Calculated properties

Q: What does HSE06 hybrid DFT give for a tantalum–yttrium defect pair (Ta_Hf–Y_Hf) in HfO2 (Pca2_1, orthorhombic) (in its lowest form at each charge) (remark: the supercell may bias an open shell's anisotropy; not checked against measurements)?
A: The lowest principal value of the elastic dipole tensor for q = -1, E_F = E_VBM (positive = expansive) is 3.8 eV, the elastic dipole tensor, middle principal component, q = -1, E_F at VBM, positive if the defect expands the lattice is 9.4 eV and the maximum principal elastic dipole, charge -1, E_F − E_VBM = 0 (positive for expansion) is 11.4 eV.